trigermanium tetranitride(111) surface (space group P-43m, #215) | r2SCAN (remark: may be polar) | surface energy per unit area: 1.80 J/m²
Zr6In2N (space group Fm-3m), (311) surface | r2SCAN | surface energy per unit area: 1.75 J/m²
chalcopyrite BeSnAs2(001) surface | r2SCAN | surface energy per unit area: 0.93 J/m²
Pd5TlAs(100) surface (space group P4/mmm, #123) | r2SCAN | surface energy per unit area: 1.27 J/m²
LiY3MgAs4(10-17) surface (space group R3m, #160) | r²SCAN+rVV10 | surface energy per unit area: 0.83 J/m²
NiPtS2(114) surface (space group I4122, #98), nonmagnetic calculation | r2SCAN | surface energy per unit area: 0.96 J/m²
rock-salt lead monoselenide(311) surface (space group Fm-3m, #225) | r²SCAN+rVV10 | surface energy per unit area: 0.48 J/m²
Li2Pd2H3 (space group Cmmm), (021) surface | r2SCAN | surface energy per unit area: 0.62 J/m²
manganese monoboride(111) surface (space group Cmcm, #63) | r2SCAN | surface energy per unit area: 2.39 J/m²
orthorhombic magnesium silicon nitride(210) surface | r²SCAN+rVV10 | surface energy per unit area: 2.44 J/m²
Tl6TeO12(10-11) surface (space group R-3, #148) | r2SCAN | surface energy per unit area: 0.73 J/m²
ZnGa2SnAs4(100) surface (space group I-4, #82) | r2SCAN | surface energy per unit area: 0.87 J/m²
LiFe2Ru6Al3(011) surface (space group Immm, #71) | r2SCAN | surface energy per unit area: 2.44 J/m²
LiGa2Al(221) surface (space group P4/mmm, #123) | r2SCAN | surface energy per unit area: 0.74 J/m²
SrBeI4(321) surface (space group I41/amd, #141) | r²SCAN+rVV10 | surface energy per unit area: 0.24 J/m²
Sc2Pt2SnTe (space group I-42d), (100) surface | r2SCAN | surface energy per unit area: 1.23 J/m²